DFT results

compound & space group & system & theory & remark & result \\
\hline
VPt$_3$S$_2$Se$_6$ & - & phosphorus on the sulfur site (P$_{\mathrm{S}}$) (next to 3 Pt) in a sheet, substituted fraction x = 1/6 & DFT (PBEsol) & - & work function 5.0 eV \\
cubic MgRuNiGa & F$\bar{4}$3m & - & DFT (PBEsol) & - & elastic constant C44 99.10 GPa; Poisson's ratio (Hill average) 0.288; longitudinal speed of sound in a polycrystal 5.759 km/s; transverse speed of sound in a polycrystal 3.141 km/s; elastic Debye temperature 442.0 K \\
trigonal BaSrAg$_2$Zn$_2$(11$\bar{2}$0) slab & P$\bar{3}$m1 & 4.6 Å thick & DFT (PBEsol) & - & calculated band gap 0.0 eV \\
orthorhombic Zr$_5$In & Cmmm & - & r²SCAN+D3(BJ) & - & formation energy -0.2 eV/atom \\
monoclinic Pd$_2$Au$_8$Ag(001) slab & C2/m & 12.3 Å thick & DFT (PBEsol) & - & work function 5.0 eV \\
tetragonal MgScCo$_4$B$_4$ & P4/mmm & neutral scandium-site vacancy (V$_{\mathrm{Sc}}$), vs. pure elements, 40 atoms/cell & DFT-LDA & doubtful: it includes the strain energy of another functional's geometry & formation energy 4.9 eV \\
hexagonal SrHOBr(11$\bar{2}$0) slab & P6$_3$mc & 8.3 Å thick & hybrid DFT (HSE06) & - & surface energy 0.4 J/m2 \\
RuRhAl2 & P4/mmm & - & DFT (r2SCAN) & - & density 8.104 g/cm³; mean distance to the nearest neighbour 2.568 Å; mean distance from Rh to its 8 nearest neighbours 2.602 Å \\
tetragonal Zr$_2$TiPd$_4$Sb$_4$ & I$\bar{4}$2m & - & PET-MAD-S 1.6 (machine-learned potential) & - & shear modulus (Hill average) 36.90 GPa; Young's modulus (Hill average) 98.89 GPa; elastic constant C11 139.7 GPa; elastic constant C12 88.97 GPa; elastic constant C13 82.78 GPa; elastic constant C33 138.8 GPa \\
hexagonal Sr$_2$Zn$_6$Ga$_3$(10$\bar{1}$0) slab & P$\bar{6}$2m & 6.7 Å thick & DFT (r2SCAN) & - & mean distance to the nearest neighbour 2.690 Å; distance between the film's outermost nuclei 5.164 Å; shortest distance between two atoms 2.567 Å \\
Zr3CuAl3Si2 & P31m & neutral Si-on-Al antisite, 54-atom cell, from the pure elements & WC & doubtful: it includes the strain energy of another functional's geometry & formation energy 0.4 eV \\
trigonal Pt$_3$NiAl$_5$(11$\bar{2}$0) slab & P3m1 & 8.3 Å thick & PET-OMat-S (machine-learned potential) & - & surface energy 1.2 J/m2 \\